harmonic transition-state theory on RPBE//rev-vdW-DF2 predicts that the reaction CCHCHCHC* → CHCHCHC* + C* on Rh(100) has a log10 of the forward rate coefficient in s⁻¹ at 200 °C of 1.5, a log10 of the forward rate coefficient in s⁻¹ at 300 °C of 3.5, a log10 of the forward rate coefficient in s⁻¹ at 400 °C of 5.0 and a base-10 logarithm of the per-site reverse rate constant in s⁻¹ at 300 °C and unit coverages of 0.7.
harmonic transition-state theory on r²SCAN+rVV10//rev-vdW-DF2 gives the reaction H2* + Cl* → HCl* + H* on Hf/N-terminated HfN(100) (remark: the same calculation in rev-vdW-DF2 missed its lab check on barriers; freeing the products takes more than this barrier; the path's real top is probably higher; probably too high; only an estimate, as no saddle converged; a reactant or product has no intact minimum) a log10 of the forward rate constant in site⁻¹ s⁻¹ at 200 °C and unit coverages of -7.8, a log10 of the forward rate constant in site⁻¹ s⁻¹ at 300 °C and unit coverages of -4.3 and a log10 of the forward rate constant in site⁻¹ s⁻¹ at 400 °C and unit coverages of -1.8.
harmonic transition-state theory on rev-vdW-DF2 gives the reaction Ru(cymene)(chd)* → Ru(cyclo[CH2CHCHCHCHCH])(cymene)* + H* on Ru(10-15) precovered with 5.9 CO per nm² (1.69 nm² cell, chd: 1,3-cyclohexadiene, cymene: p-cymene) (remark: this method missed its lab check on clean surfaces' barriers; an adsorbate's ring lies on the surface, and has nearly left its metal; the barrier may be too high, as the path starts above the reactants' lowest state; may be too fast, as any rise to the separated fragments isn't counted) a log10 of the forward rate coefficient in s⁻¹ at 200 °C of 10.0, a log10 of the forward rate coefficient in s⁻¹ at 300 °C of 10.5 and a log10 of the forward rate coefficient in s⁻¹ at 400 °C of 10.9.
harmonic transition-state theory on RPBE//rev-vdW-DF2 gives CH2C* → CHC* + H* on Al/Cu-terminated η2-CuAl(001) (axes b < c < a) a log10 of the forward rate coefficient in s⁻¹ at 200 °C of 1.6, a log10 of the forward rate coefficient in s⁻¹ at 300 °C of 3.6, a log10 of the forward rate coefficient in s⁻¹ at 400 °C of 5.0 and a base-10 logarithm of the per-site reverse rate constant in s⁻¹ at 300 °C and unit coverages of 7.5.
harmonic transition-state theory on RPBE//rev-vdW-DF2 gives the reaction Ir(EtCp)(cod)* + O* → Ir(cyclo[C(CH2CH2)CHCHCHCH])(cod)* + OH* on Ir(100) (cod: 1,5-cyclooctadiene) (remark: a lower path, on which other bonds change too, may exist) a log10 of the forward rate constant in site⁻¹ s⁻¹ at 200 °C and unit coverages of -0.4, a log10 of the forward rate constant in site⁻¹ s⁻¹ at 300 °C and unit coverages of 1.9 and a log10 of the forward rate constant in site⁻¹ s⁻¹ at 400 °C and unit coverages of 3.4.
harmonic transition-state theory on optB88-vdW//rev-vdW-DF2 gives the reaction cyclo[C(CH3)(NCH3)N(CH3)SiH]* → SiHC(CH3)(NCH3)2* on Co(0001) (remark: the same calculation in rev-vdW-DF2 missed its lab check on barriers; the barrier may be far too high, as the path may not begin at the reactant's lowest pose; only an estimate, as no saddle converged) a log10 of the forward rate coefficient in s⁻¹ at 200 °C of -13.5, a log10 of the forward rate coefficient in s⁻¹ at 300 °C of -8.9, a log10 of the forward rate coefficient in s⁻¹ at 400 °C of -5.6 and a log10 of the reverse rate coefficient in s⁻¹ at 300 °C of -0.4.
harmonic transition-state theory on r²SCAN+rVV10//rev-vdW-DF2 predicts that the reaction Cu(hfac)(cod)* → Cu(cyclo[CCH2CH2CHCHCH2CH2CH])(hfac)* + H* on Al-terminated θ-CuAl2(001) precovered with 1.6 hfac per nm² (1.83 nm² cell, cod: 1,5-cyclooctadiene, hfac: hexafluoroacetylacetonate) (remark: the same calculation in rev-vdW-DF2 missed its lab check on clean surfaces' barriers; the surface itself rearranges; the layer rearranges into a higher form than its reference, and a lower one may exist; an adsorbed state may be short-lived; it may split as it lands; the barrier may be far too high, as the path may not begin at the reactant's lowest pose; may be too fast, as any rise to the separated fragments isn't counted) has a log10 of the forward rate coefficient in s⁻¹ at 200 °C of -2.9, a log10 of the forward rate coefficient in s⁻¹ at 300 °C of -0.2 and a log10 of the forward rate coefficient in s⁻¹ at 400 °C of 1.7.
harmonic transition-state theory on RPBE//rev-vdW-DF2 gives RuF5* → RuF4* + F* on Ru/Si-terminated RuSi(110) (CsCl-type) with 10.3 H per nm² already adsorbed (surface cell area 0.97 nm²) (remark: the layer rearranges into a higher form than its reference, and a lower one may exist; it may split as it lands; the barrier may be far too high, as the path may not begin at the reactant's lowest pose; the barrier may be far too high, as the top wasn't joined to the reactant; no saddle, as the path falls straight to the products; may be too fast, as any rise to the separated fragments isn't counted) a log10 of the forward rate coefficient in s⁻¹ at 200 °C of 4.1, a log10 of the forward rate coefficient in s⁻¹ at 300 °C of 5.4 and a log10 of the forward rate coefficient in s⁻¹ at 400 °C of 6.3.
harmonic transition-state theory on optB88-vdW//rev-vdW-DF2 gives SiH2Cl2* → SiHCl2* + H* over Si-terminated Mo3Si(110) in the presence of 3.7 N(CH3)2 per nm² (surface cell area 1.35 nm²) (remark: the same calculation in rev-vdW-DF2 missed its lab check on clean surfaces' barriers; the layer rearranges into a higher form than its reference, and a lower one may exist; the search may have missed a lower arrangement of the layer) a log10 of the forward rate coefficient in s⁻¹ at 200 °C of 10.3, a log10 of the forward rate coefficient in s⁻¹ at 300 °C of 10.8, a log10 of the forward rate coefficient in s⁻¹ at 400 °C of 11.2, a base-10 logarithm of the per-site reverse rate constant in s⁻¹ at 300 °C and unit coverages of 12.8 and a log10 of the reactive uptake coefficient at 300 °C, excluding site blocking by the layer of 0.0.
harmonic transition-state theory on RPBE//rev-vdW-DF2 gives the reaction Ni(Me-amd)2* + H* → Ni(Me-amd)* + HMe-amd* on Al-terminated Ni2Al3(10-11) (HMe-amd: N,N'-dimethylacetamidine, Me-amd: N,N'-dimethylacetamidinate) (remark: the saddle is only one stage's, and another may be higher; a lower path, on which other bonds change too, may exist; the barrier may be far too high, as the path may not begin at the reactant's lowest pose; DFT didn't follow the whole path) a log10 of the forward rate constant in site⁻¹ s⁻¹ at 200 °C and unit coverages of -5.9, a log10 of the forward rate constant in site⁻¹ s⁻¹ at 300 °C and unit coverages of -2.7, a log10 of the forward rate constant in site⁻¹ s⁻¹ at 400 °C and unit coverages of -0.5 and a base-10 logarithm of the per-site reverse rate constant in s⁻¹ at 300 °C and unit coverages of -6.2.
harmonic transition-state theory on RPBE//rev-vdW-DF2 gives the reaction Ni(Cp)* → Ni* + (Cp)* on Ni/Si-terminated NiSi(111) precovered with 10.4 O per nm² (1.16 nm² cell) (remark: the surface itself rearranges; the layer rearranges into a lower form than its reference; an adsorbed state may be short-lived; the layer has a lower arrangement that the search missed; the saddle has no imaginary mode on a rigid slab; counts from the reactant's rearranged layer; the top may be too high, as its layer is in a higher form than the reactant's; the search may have missed a lower arrangement of the layer; may include a further rebuilding of the surface) a log10 of the forward rate coefficient in s⁻¹ at 200 °C of 9.5, a log10 of the forward rate coefficient in s⁻¹ at 300 °C of 10.0 and a log10 of the forward rate coefficient in s⁻¹ at 400 °C of 10.4.
harmonic transition-state theory on RPBE//rev-vdW-DF2 predicts that the reaction Ti(CH3CH(CH3)O)4* → Ti(CH3CH(CH3)O)3(CH3C(CH3)O)* + H* on Si-terminated C54-TiSi2(111) precovered with 3.3 N(CH3)2 per nm² (surface cell area 1.82 nm²) (remark: may be too fast, as any rise to the separated fragments isn't counted; the reactant is unbound in this method, so this means little) has a log10 of the forward rate coefficient in s⁻¹ at 200 °C of -3.1, a log10 of the forward rate coefficient in s⁻¹ at 300 °C of -0.2 and a log10 of the forward rate coefficient in s⁻¹ at 400 °C of 1.9.
harmonic transition-state theory on rev-vdW-DF2 gives SiH3Cl* → SiH2Cl* + H* over Si-terminated tetragonal WSi2(112) in the presence of 4.8 CH3 per nm² (surface cell area 1.24 nm²) (remark: this method missed its lab check on clean surfaces' barriers; the surface itself rearranges; the layer rearranges into a higher form than its reference, and a lower one may exist) a log10 of the forward rate coefficient in s⁻¹ at 200 °C of -1.0, a log10 of the forward rate coefficient in s⁻¹ at 300 °C of 1.3, a log10 of the forward rate coefficient in s⁻¹ at 400 °C of 2.9, a base-10 logarithm of the per-site reverse rate constant in s⁻¹ at 300 °C and unit coverages of 0.2 and a log10 of the reactive uptake coefficient at 300 °C, excluding site blocking by the layer of -12.4.
harmonic transition-state theory on rev-vdW-DF2 gives MoBr4* → MoBr3* + Br* on Si-terminated tetragonal MoSi2(112) with 6.5 Br/nm² preadsorbed (surface cell area 1.24 nm²) (remark: this method missed its lab check on clean surfaces' barriers; the surface itself rearranges; the layer has a lower arrangement that the search missed; the saddle has no imaginary mode on a rigid slab; the layer rearranges into a higher form than its reference, and a lower one may exist; getting through the layer probably has a higher barrier; may be too fast, as any rise to the separated fragments isn't counted) a log10 of the forward rate coefficient in s⁻¹ at 200 °C of -5.2, a log10 of the forward rate coefficient in s⁻¹ at 300 °C of -2.5 and a log10 of the forward rate coefficient in s⁻¹ at 400 °C of -0.6.
harmonic transition-state theory on rev-vdW-DF2 predicts that HCO_ads → CH_ads + O_ads on aluminum-terminated NiAl(100) (remark: this method missed its lab check on barriers) has a log10 of the forward rate coefficient in s⁻¹ at 200 °C of 8.9, a log10 of the forward rate coefficient in s⁻¹ at 300 °C of 9.7, a log10 of the forward rate coefficient in s⁻¹ at 400 °C of 10.2 and a base-10 logarithm of the per-site reverse rate constant in s⁻¹ at 300 °C and unit coverages of 0.0.
harmonic transition-state theory on rev-vdW-DF2 gives the reaction TiF4* + Al* → TiF3* + AlF* on Al-terminated γ-TiAl(110) precovered with 17.5 Al per nm² (surface cell area 1.37 nm²) (remark: this method missed its lab check on clean surfaces' barriers; the barrier may be too low, as DFT didn't follow the whole path; may be too fast, as any rise to the separated fragments isn't counted) a log10 of the forward rate constant in site⁻¹ s⁻¹ at 200 °C and unit coverages of 4.8, a log10 of the forward rate constant in site⁻¹ s⁻¹ at 300 °C and unit coverages of 6.4 and a log10 of the forward rate constant in site⁻¹ s⁻¹ at 400 °C and unit coverages of 7.5.
harmonic transition-state theory on RPBE//rev-vdW-DF2 gives the reaction MoO2Cl2* + SiCl3* → MoO2Cl* + SiCl4* on Si-terminated Mo5Si3(110) a log10 of the forward rate constant in site⁻¹ s⁻¹ at 200 °C and unit coverages of -0.8, a log10 of the forward rate constant in site⁻¹ s⁻¹ at 300 °C and unit coverages of 1.6, a log10 of the forward rate constant in site⁻¹ s⁻¹ at 400 °C and unit coverages of 3.4 and a base-10 logarithm of the per-site reverse rate constant in s⁻¹ at 300 °C and unit coverages of 0.7.
harmonic transition-state theory on rev-vdW-DF2 predicts that the reaction Sc(N(CH3)2)3* → Sc(CH3NCH2)(N(CH3)2)2* + H* on Al/Sc-terminated Al3Sc(111) precovered with 10.3 H per nm² (surface cell area 2.03 nm²) (remark: this method missed its lab check on clean surfaces' barriers; the surface itself rearranges; may be too fast, as any rise to the separated fragments isn't counted) has a log10 of the forward rate coefficient in s⁻¹ at 200 °C of 2.1, a log10 of the forward rate coefficient in s⁻¹ at 300 °C of 3.9 and a log10 of the forward rate coefficient in s⁻¹ at 400 °C of 5.2.
harmonic transition-state theory on r²SCAN+rVV10//rev-vdW-DF2 predicts that the CH2CH–H bond-breaking step CH3CH* → CH2CH* + H* on Al-terminated D023-ZrAl3(110) (remark: the same calculation in rev-vdW-DF2 missed its lab check on barriers) has a log10 of the forward rate coefficient in s⁻¹ at 200 °C of 0.8, a log10 of the forward rate coefficient in s⁻¹ at 300 °C of 2.9, a log10 of the forward rate coefficient in s⁻¹ at 400 °C of 4.3 and a base-10 logarithm of the per-site reverse rate constant in s⁻¹ at 300 °C and unit coverages of 5.9.
harmonic transition-state theory on r²SCAN+rVV10//rev-vdW-DF2 gives the reaction CoCp(CO)2* → Co(CO)2* + (Cp)* on Co/Si-terminated CoSi(100) precovered with 1.9 (Cp) per nm² (1.56 nm² cell) (remark: the same calculation in rev-vdW-DF2 missed its lab check on clean surfaces' barriers; the energy of spin polarization is rev-vdW-DF2's; an adsorbed state may be short-lived; the barrier may be far too high, as the path may not begin at the reactant's lowest pose; the slab's lower magnetic state isn't used; may be too fast, as any rise to the separated fragments isn't counted) a log10 of the forward rate coefficient in s⁻¹ at 200 °C of 4.8, a log10 of the forward rate coefficient in s⁻¹ at 300 °C of 6.5 and a log10 of the forward rate coefficient in s⁻¹ at 400 °C of 7.6.
harmonic transition-state theory on optB88-vdW//rev-vdW-DF2 gives the reaction MoCp2Cl2* → MoCp2Cl* + Cl* on Mo(110) precovered with 3.4 C2H5 per nm² (surface cell area 1.75 nm²) (remark: the same calculation in rev-vdW-DF2 missed its lab check on clean surfaces' barriers; an adsorbed state may be short-lived; it may split as it lands; may be too fast, as any rise to the separated fragments isn't counted) a log10 of the forward rate coefficient in s⁻¹ at 200 °C of 8.6, a log10 of the forward rate coefficient in s⁻¹ at 300 °C of 9.2 and a log10 of the forward rate coefficient in s⁻¹ at 400 °C of 9.7.
harmonic transition-state theory on RPBE//rev-vdW-DF2 gives the reaction CoCp(CO)2* → CoCp(CO)* + CO* on Co/Si-terminated CoSi2(110) (remark: it probably has a faster way to split) a log10 of the forward rate coefficient in s⁻¹ at 200 °C of 8.3, a log10 of the forward rate coefficient in s⁻¹ at 300 °C of 9.2, a log10 of the forward rate coefficient in s⁻¹ at 400 °C of 9.7, a base-10 logarithm of the per-site reverse rate constant in s⁻¹ at 300 °C and unit coverages of -3.8 and a log10 of the reactive sticking coefficient at 300 °C of -6.8.
harmonic transition-state theory on r²SCAN+rVV10//rev-vdW-DF2 predicts that the decomposition of surface-bound Si3H8 to surface-bound SiH3SiH2SiH2 and H on Si-terminated PtSi(011) (b < a < c) bearing an F precoverage of 5.1 per nm² (surface cell area 1.58 nm²) (remark: the same calculation in rev-vdW-DF2 missed its lab check on clean surfaces' barriers; it may split as it lands) has a log10 of the forward rate coefficient in s⁻¹ at 200 °C of 8.0, a log10 of the forward rate coefficient in s⁻¹ at 300 °C of 8.7 and a log10 of the forward rate coefficient in s⁻¹ at 400 °C of 9.1.
harmonic transition-state theory on optB88-vdW//rev-vdW-DF2 gives the reaction Ru(CH3C(O)CHC(CH2)O)(acac)2* → Ru(acac)2* + CH3C(O)CHC(CH2)O* on Al/Ru-terminated RuAl(110) (acac: acetylacetonate) (remark: the same calculation in rev-vdW-DF2 missed its lab check on barriers; a much lower path may exist; the saddle is mainly another motion than the bond's breaking) a log10 of the forward rate coefficient in s⁻¹ at 200 °C of -0.9, a log10 of the forward rate coefficient in s⁻¹ at 300 °C of 1.4, a log10 of the forward rate coefficient in s⁻¹ at 400 °C of 3.0 and a base-10 logarithm of the per-site reverse rate constant in s⁻¹ at 300 °C and unit coverages of -2.1.